Computed values

PBEsol (partly with r2SCAN force constants) + T-matrix and Boltzmann transport predicts that a carbon atom occupying an oxygen lattice site in beta-gallium(III) oxide (threefold-coordinated O site with two tetrahedral Ga neighbors, neutral charge state, C relaxed off-center, defect concentration 1×10²⁰ cm⁻³) (remark: the same calculation in r2SCAN missed its lab check; the longest shear waves are probably too slow) has a mean phonon-defect scattering rate at 1 THz (mass perturbation only) of 0.00027 ns⁻¹.
ωB97M-V/SMD//B3LYP-D4 predicts that the HOCl-induced oxidation in water of the Ge–Si linkage in a GeH$_2$(SiH$_3$)–SiH$_3$ cluster representing SiGe (one-step oxidation, [etchant] = 1 M, 3 extra explicit H2O) (remark: this method missed its lab check; the change with temperature is unreliable; ωB97M-V's barriers for Ge and SiGe are far above those from measured etch rates) has an activation free energy at 80 °C (largest rise from the reactants or any earlier minimum) of 113.0 kJ mol⁻¹ and a log10(k$_{Eyring}$/s⁻¹) per bond at 80 °C with 1 mol/L etchant of -3.8.
DFT (r2SCAN) gives an O atom (bonded to 1 In and 2 Ga; 3.07 Å from the defect) (the higher in shift of 2 such) at an O vacancy (charge 0; the missing O was bonded to 1 Ga and 2 Zn; nearest metals Ga at 1.4 Å, Zn at 1.8 Å, Ga at 2.9 Å, Zn at 3.1 Å and Ga at 3.8 Å) in InGaZnO$_4$ (amorphous, low density, 5.53 g/cm³) (remark: not checked against measurements; a learned potential made the glass; with the core hole its sign may differ) a ΔE$_B$(O 1s, initial state) with respect to the pristine-film O average of 0.06 eV and an initial-state contribution to the O 1s binding energy shift, referenced to the same atom with no defect present of -0.41 eV.
B2GP-PLYP-D3(BJ)//ωB97X-D3(BJ) gives the gas-phase dissociative electron attachment e⁻ + MoI5 → MoI4⁻ + I (remark: not checked against measurements) a 0 K thermochemical threshold energy of -1.55 eV.
RPBE//rev-vdW-DF2 gives the reaction NH$_3$* + Cl* → NH$_2$* + HCl* on Si-terminated C54-TiSi$_2$(111) an E$_{act}$ vs. separately adsorbed reactants of 1.00 eV.
PBEsol on rescaled r2SCAN geometries predicts that I trapped at a vacancy of Ti in TiN (Fm-3m) (remark: not checked against measurements; the small cell strains the interstitial, raising its energy) has a log₁₀ c$_v$ for 50% I trapping at 100 °C (c$_v$ in vacancies per host atom) of -69.1, a log₁₀ c$_v$ for 50% I trapping at 400 °C (c$_v$ in vacancies per host atom) of -38.4 and a log₁₀ c$_v$ for 50% I trapping at 800 °C (c$_v$ in vacancies per host atom) of -24.2.
hybrid DFT (HSE06) predicts that N on B's site in free-standing monolayer h-BN has a preferred charge state when the Fermi level lies at the middle of the band gap of 0.00 e, a most positive thermodynamically stable charge of 1 e and a stable charge state, min. of 0.00 e.
hybrid DFT (HSE06) gives a cadmium substitutional in silicon (charge 0, spin 1, about C3v symmetry, nucleus: Si with 4 Si at 2.33 to 2.36 Å, 4.71 Å from the atom with the most spin, mean of 3 alike) (remark: the ground state is unsure) a N↑ − N↓ in the atom's Voronoi cell of 0.013 electrons, an integrated s spin density inside the atomic PAW sphere of 0.001 electrons and a spin-up minus spin-down p occupation in the atom's PAW sphere of 0.007 electrons.
r2SCAN+rVV10 gives SiH3(NiPr2) adsorbed on hydroxylated monoclinic ZrO2(-111), with 4.5 bridging OH per nm² (coverage 0.75 per nm², intact) (remark: not checked against measurements; a bond of the surface opens) an E$_{slab}$+ads − E$_{slab}$ − E$_{ads}$,free of -1.23 eV.
PBE0-D3(BJ)//ωB97X-D3(BJ) predicts that the gas-phase dissociative electron attachment e⁻ + ReH4 → ReH3 + H⁻ (remark: not checked against measurements; a ground state's spin is unsure) has a 0 K thermochemical threshold energy of 2.10 eV.
DFT (r2SCAN) gives a Ga atom (bonded to 4 O; 3.78 Å from the defect) at an O vacancy holding one H (charge +1; as H on metal; the missing O was bonded to 3 In and 1 Zn; nearest metals Zn at 1.8 Å, In at 2.2 Å, In at 2.3 Å, In at 2.5 Å and In at 3.6 Å) in amorphous oxide with a metal composition of In:Ga:Zn = 5:1:3 (remark: not checked against measurements; a learned potential made the glass; without the cell's charged background, about 0.2 eV higher per unit of positive charge; with the core hole its sign may differ) a ΔE$_B$(Ga 1s, initial state) with respect to the pristine-film Ga average of 0.53 eV and an initial-state contribution to the Ga 1s binding energy shift, referenced to the same atom with no defect present of 0.22 eV.
DD-PBE0 on HSE06 geometries predicts that the germanium-carbon pair (Ge$_\text{Si}$–C$_\text{Si}$) in low quartz (silica) (charge -1, spin 1/2, about C1 symmetry, nucleus: Si with 4 O at 1.58 to 1.63 Å, 3.25 Å from the atom with the most spin) (remark: this charge is never the stable one) has a N↑ − N↓ in the atom's Voronoi cell of 0.005 electrons.